First-principles data

When Pt7Ir (space group Fm-3m) is calculated with r2SCAN meta-GGA, the a-axis length is 7.856 Å, the crystallographic density D_x is 21.34 g/cm3 and the avg. NN distance r_NN is 2.778 Å. We ran r2SCAN meta-GGA on L12 Ni3Ge ((111) biaxial strain, ε = -3%) and found that its a-axis length is 3.489 Å, its crystallographic density D_x is 9.739 g/cm3, its avg. NN distance r_NN is 2.423 Å, its minimum first-shell distance around Ni is 2.423 Å, its maximum first-shell bond length around nickel is 2.511 Å and its strain component in the direction normal to (111) is 2.235 %. As measured, unstrained Ni3Ge (ordered Cu3Au type, Pm-3m) has a = 3.57 Å. When GeSi2C3 (space group P3m1) is calculated with r2SCAN meta-GGA, the a-axis length is 3.128 Å, the cell length c is 15.37 Å, the crystallographic density D_x is 4.204 g/cm3 and the avg. NN distance r_NN is 1.902 Å. We ran r2SCAN meta-GGA on GaCuRhCa2 (space group Imm2) (at 1.5 GPa) and found that its a-axis length is 4.153 Å, its unit-cell edge length b is 8.913 Å, its cell length c is 5.421 Å, its crystallographic density D_x is 5.235 g/cm3, its avg. NN distance r_NN is 2.700 Å and its minimum first-shell distance around Ca is 3.023 Å. When SnZrSSe3 (space group P3m1) (at 2 GPa) is calculated with HSE06+D3, the a-axis length is 3.730 Å, the cell length c is 11.86 Å, the crystallographic density D_x is 5.568 g/cm3, the avg. NN distance r_NN is 2.632 Å, the minimum first-shell distance around S is 2.552 Å and the maximum first-shell bond length around sulfur is 2.552 Å. When anatase hafnium oxide (-1% [001] uniaxial strain) is calculated with r2SCAN meta-GGA, the a-axis length is 3.991 Å, the cell length c is 10.37 Å, the crystallographic density D_x is 8.465 g/cm3, the avg. NN distance r_NN is 2.053 Å, the minimum first-shell distance around Hf is 2.053 Å and the maximum first-shell bond length around hafnium is 2.112 Å. Experiment gives unstrained HfO2 (phase not stated) a density of 10.108 g/cm³ (X-ray diffraction). We ran r2SCAN meta-GGA on NaYAs2O7 (space group C2) (-2% uniaxial strain along [100]) and found that its a-axis length is 6.980 Å, its unit-cell edge length b is 9.204 Å, its cell length c is 5.001 Å, its crystallographic density D_x is 3.954 g/cm3, its avg. NN distance r_NN is 1.784 Å and its mean strain normal to the load axis is 0.531 %. We ran r2SCAN meta-GGA on AuAg3 (space group I4/mmm) and found that its a-axis length is 4.109 Å, its cell length c is 8.213 Å, its crystallographic density D_x is 12.47 g/cm3, its avg. NN distance r_NN is 2.905 Å, its minimum first-shell distance around Ag is 2.905 Å and its maximum first-shell bond length around silver is 2.906 Å. When CuAg2SbTe4 (space group I-42m) is calculated with r2SCAN meta-GGA, the a-axis length is 6.230 Å, the cell length c is 12.91 Å, the crystallographic density D_x is 6.042 g/cm3 and the avg. NN distance r_NN is 2.656 Å. We ran r2SCAN meta-GGA on Hf2ZrIr6Pt3 (space group C2/m) and found that its a-axis length is 9.645 Å, its unit-cell edge length b is 5.639 Å, its cell length c is 6.864 Å, its crystallographic density D_x is 19.45 g/cm3, its avg. NN distance r_NN is 2.789 Å and its β (conventional cell) is 91.04 degrees. When ordered In0.6Al0.4N (space group I-4m2) is calculated with r2SCAN meta-GGA, the a-axis length is 3.348 Å, the cell length c is 23.77 Å, the crystallographic density D_x is 5.839 g/cm3 and the avg. NN distance r_NN is 2.035 Å. We ran DFT (PBEsol) on ScAsSe3 (space group P21/m) and found that its a-axis length is 6.686 Å, its unit-cell edge length b is 3.781 Å, its cell length c is 9.643 Å, its crystallographic density D_x is 4.982 g/cm3, its avg. NN distance r_NN is 2.622 Å and its β (conventional cell) is 102.7 degrees.